Simulation summary

r²SCAN gives Cu₂Ga₂SeS₃ [C2] an average atomic basin volume of copper from Bader analysis of 14.1 Å³, an average atomic basin volume of gallium from Bader analysis of 13.0 Å³, an average atomic basin volume of selenium from Bader analysis of 27.7 Å³ and an average atomic basin volume of sulfur from Bader analysis of 24.3 Å³.
r²SCAN predicts that CsSc₃(SeO₃)₂F₆ [P3̄m1] has an average atomic basin volume of cesium from Bader analysis of 37.7 Å³, an average atomic basin volume of scandium from Bader analysis of 8.3 Å³, an average atomic basin volume of selenium from Bader analysis of 16.5 Å³, an average atomic basin volume of oxygen from Bader analysis of 17.2 Å³ and an average atomic basin volume of fluorine from Bader analysis of 16.0 Å³.